According to LAK, Mn4Al3GaGe4 in I4mm (remark: doubtful: it includes the strain energy of another functional's geometry) has a ΔE_f of 0.0 eV per atom.

At the GGA-PBEsol level, TaPd2P2 in P-3m1, No. 164 shows a single-crystal elastic constant C33 of 233.7 GPa, a single-crystal elastic constant C44 of 57.46 GPa, a free-carrier plasma energy averaged over all directions of 5.141 eV, an ab-plane unscreened plasma frequency of 4.947 eV, a c-axis unscreened plasma energy of 5.508 eV and a directionally averaged resistivity–mean free path product of 11.28 10⁻¹⁶ Ω m².

At the r²SCAN level, AlB2PAs2 in Imm2, No. 44 (uniaxial strain ε = +1.2% along [010]) (remark: without LO-TO splitting) shows a top zone-centre optical mode of 686 cm-1.

At the MS-PBEl level, Mg2RuGa3 in R-3m (-3% biaxial strain in the (0001) plane) shows a volume per atom of 16 Å³ per atom.

At the optB88-vdW level, Ru2Ge in P-62m (remark: doubtful: it includes the strain energy of another functional's geometry) shows a ΔE_f of 0.1 eV per atom.

According to GGA-PBEsol, Pb5Hg2S6Se in Imm2, No. 44 has a volume per atom of 32 Å³ per atom.

At the GGA-PBEsol level, TaNbMo2C3 in R3m shows a single-crystal elastic constant C33 of 476.4 GPa, a single-crystal elastic constant C44 of 110.4 GPa, a polycrystalline Poisson's ratio ν (Hill average) of 0.295, a longitudinal wave speed c_L in a polycrystal of 6.800 km/s, a transverse elastic wave velocity in the polycrystal of 3.667 km/s and an elastic Debye temperature θ_D of 538.0 K.

According to HISS, A15 V3Ge has a density of states within about 0.2 eV of the Fermi energy of 0.729 states/eV per atom.

According to mTASK, In2B3Sb5 in R3m has a calculated E_g of 0.0 eV.

According to GGA-PBEsol, BaY2S3 in P-3m1, No. 164 (remark: doubtful) has a bulk resistivity × MFP, c direction of 24.26 10⁻¹⁶ Ω m².

At the HSE06+D3(BJ) level, HfV2S6 in P-31m, No. 162 shows a volume per atom of 18 Å³ per atom.

At the mBEEF level, AuCrS2 in R-3m, No. 166 (-2% isotropic strain within the (10-10) plane) shows a maximum spin magnetic moment on a single atom of 3.055 μ_B.

At the PBEsol+DMFT level, NiRu3Co4 in C222, No. 21 shows a largest local d moment surviving at long times in the paramagnet of 0.686 μ_B, a max. instantaneous d moment of 1.619 μ_B and a m*/m_band of 1.803.

According to PET-OMAD-S (machine-learned potential), YOs2Si2 in I4/mmm, No. 139 has a volume per atom of 16 Å³ per atom.

According to GGA-PBEsol, Cd3Zn3S4Te2 in P3m1 has a calculated E_g (direct) of 0.378 eV.

According to DFT-LDA, Ge4STe3 in R-3m, No. 166 has a single-crystal elastic constant C44 of 69.78 GPa, a polycrystalline Poisson's ratio ν (Hill average) of 0.191, a longitudinal wave speed c_L in a polycrystal of 4.481 km/s, a transverse elastic wave velocity in the polycrystal of 2.769 km/s and an elastic Debye temperature θ_D of 317.0 K.